Calculated properties

bare Co(0001), surface Co atom (bonded to 9 Co, and to As of the adsorbate; level with the adsorbate-free surface's top heavy atom; one of 2 alike) beside reacted AsH3 (split into As (on Co) and 3 × H (on Co)), coverage 1.19 per nm² | PBEsol ΔSCF on r2SCAN+rVV10 geometries (remark: its lab check passed, but had no case like this; its calibration, in a metal, may not carry over; other products may be lower; about the mean of a spin-split line) | Fermi-referenced Co 2p3/2 XPS binding energy calibrated to a single measured peak 778.26 eV